F-terminated TiN(111) (a full F monolayer on the sites of the next N layer), (dimethylamino)trimethylsilane adsorbed, 0.93 nm² cell | r²SCAN+rVV10 | d(H_ads–F_surf), shortest: 2.50 angstrom | net Bader charge on the adsorbed molecule: 0.04 e